1. tetragonal BaLa₂Mn₂O₇ in I4/mmm: r2SCAN+U small-sphere absorption in water over the 400–700 nm range 9.3 μm²/μm³, small-sphere absorption in water over the 700–1350 nm range 16 μm²/μm³
2. MgZr2 in Cmcm: r2SCAN meta-GGA small-sphere absorption in water over the 400–700 nm range 14 μm²/μm³, small-sphere absorption in water over the 700–1350 nm range 4.1 μm²/μm³
3. monoclinic Ca₈Pt₂Bi in C2/m: r2SCAN meta-GGA small-sphere absorption in water over the 400–700 nm range 31 μm²/μm³, small-sphere absorption in water over the 700–1350 nm range 7.2 μm²/μm³
4. La3Mg2Co in Cmmm: r2SCAN meta-GGA small-sphere absorption in water over the 400–700 nm range 18 μm²/μm³, small-sphere absorption in water over the 700–1350 nm range 4.4 μm²/μm³